DFT (HSE06) gives NaVF3 in R3c, no. 161 (start: HSE06) an E_g (HSE06 starting point for G₀W₀) of 3.46 eV.

r²SCAN+U gives Mn4Fe6O13 in I-43m, no. 217 a ΔH_f of -1.7 eV atom⁻¹.

r²SCAN+rVV10 predicts that CsOH·4H2O in Cm, no. 8 has a ΔH_f of -1.2 eV atom⁻¹.

r²SCAN+U+rVV10 predicts that Mn2I3F in C2, no. 5 has a theoretical E_g (direct) of 3.26 eV.

r2SCAN gives ThRhH5 in P21 a magnetic moment of 0.0 μB/atom.

PBE predicts that Ba3NiC2(CN)2 in P21/m, no. 11 has a ΔH_f of -0.4 eV atom⁻¹.

r2SCAN gives MoAu2 in Immm, no. 71 a highest magnetic moment on any atom of 1.88 Bohr magnetons, a volume magnetization μ_0M of 0.00 T, a modulus of the electron spin polarization P(E_F) of 0.0 % and an E(lowest non-FM order) − E(FM) of -69 meV per magnetic atom.

DD-r²SCANH with spin-orbit coupling predicts that La2MoO6 in I41/acd has a DD-r2SCANH minimum direct gap minus fundamental gap of 0.13 eV.